Simulation summary

With r2SCAN meta-GGA, we obtain for Pd$_{3}$Sn$_{2}$P (space group Cmc2$_{1}$, #36) a number of electrons in occupied 3p states per P atom of 3.5 and a centroid of the occupied P 3p PDOS (E$_{F}$ = 0) of -4.54 eV.

Calculations on Fe$_{2}$CoPt$_{4}$Cu (space group P4mm, #99) with r2SCAN meta-GGA yield a number of electrons in occupied 3d states per Fe atom of 6.5, a centroid of the occupied Fe 3d PDOS (E$_{F}$ = 0) of -3.32 eV, a number of electrons in occupied 3d states per Co atom of 7.6, a centroid of the occupied Co 3d PDOS (E$_{F}$ = 0) of -2.68 eV, a number of electrons in occupied 5d states per Pt atom of 9.1 and a centroid of the occupied Pt 5d PDOS (E$_{F}$ = 0) of -3.63 eV.

Calculations on C$_{18}$H$_{30}$Cl$_{2}$O$_{2}$P$_{2}$PtS$_{2}$ (space group P-1, #2) with r2SCAN+rVV10 yield a number of electrons in occupied 3p states per P atom of 2.3, a DOS-weighted average of E − E$_{VBM}$ over occupied P 3p states of -4.88 eV, a number of electrons in occupied 2p states per O atom of 4.8, a DOS-weighted average of E − E$_{VBM}$ over occupied O 2p states of -4.95 eV, a number of electrons in occupied 3p states per S atom of 3.8 and a DOS-weighted average of E − E$_{VBM}$ over occupied S 3p states of -3.25 eV.

Calculations on Nb$_{4}$CuC$_{2}$S (space group P-6m2, #187) with r2SCAN meta-GGA yield a number of electrons in occupied 3p states per S atom of 4.5 and a centroid of the occupied S 3p PDOS (E$_{F}$ = 0) of -5.99 eV.